First-principles data

Calculations on KBaBiUO7 in Imma (temperature: 900, bands: hse06, carriers: electrons, doping: 19) with perturbation theory (r2SCAN) yield an electronic dielectric constant supplied to AMSET of 4.4. Calculations on Se5S in C2/c (temperature: 600, bands: hse06, carriers: electrons, doping: 19) with perturbation theory (r2SCAN) yield an electronic dielectric constant supplied to AMSET of 8.2. With perturbation theory (r2SCAN), we obtain for Cd2Te3O8 in P1 an electronic dielectric constant supplied to AMSET of 3.7. With perturbation theory (r2SCAN), we obtain for CsAlSb4 in Pnma (temperature: 600, bands: hse06, carriers: electrons, doping: 19) an electronic dielectric constant supplied to AMSET of 9.9. With perturbation theory (r2SCAN), we obtain for CsBiSb in C2/m (temperature: 600, bands: hse06, carriers: holes, doping: 19) an electronic dielectric constant supplied to AMSET of 9.2. With perturbation theory (r2SCAN), we obtain for Ta2Cu3Ag3Te8 in R3m (temperature: 600, bands: hse06, carriers: electrons, doping: 19) an electronic dielectric constant supplied to AMSET of 7.4. With perturbation theory (r2SCAN), we obtain for ordered Sn0.5Ge0.5Se0.5S0.5 in P21/m an electronic dielectric constant supplied to AMSET of 12.8. Calculations on InZn2SbO6 in R3 (temperature: 300, bands: hse06, carriers: electrons, doping: 19) with perturbation theory (r2SCAN) yield an electronic dielectric constant supplied to AMSET of 4.3.